According to r2SCAN+rVV10, W3MoSe8 (P-6m2) (+1.2% biaxial strain in the (0001) plane) has a cell length a of 3.341 Å, a unit-cell edge length c of 26.13 Å, a volumetric mass density of 8.411 g cm⁻³, a mean nearest-neighbour distance of 2.538 Å, a shortest Se nearest-neighbour distance of 2.535 Å and a longest center-to-vertex distance in the Se coordination polyhedron of 2.539 Å.
According to r²SCAN, SrHgSi (P63/mmc) (+2.4% uniaxial strain along [0001]) (remark: doubtful: the k-mesh, or the interpolation on it, may be too coarse) has a cell length a of 4.475 Å, a shortest Hg nearest-neighbour distance of 2.584 Å, a longest center-to-vertex distance in the Hg coordination polyhedron of 2.584 Å and a mean transverse normal strain of -0.317 %.
At the r²SCAN level, Cu3Zn2Al (Cmmm) shows a cell length a of 4.113 Å, a b-axis lattice constant of 12.34 Å, a unit-cell edge length c of 2.973 Å, a volumetric mass density of 7.669 g cm⁻³ and a mean nearest-neighbour distance of 2.536 Å.
According to rVV10, PtSn3S4Se2Te2 (P1) has a cell length a of 6.706 Å, a b-axis lattice constant of 6.984 Å, a unit-cell edge length c of 7.750 Å, a volumetric mass density of 5.916 g cm⁻³ and a mean nearest-neighbour distance of 2.609 Å.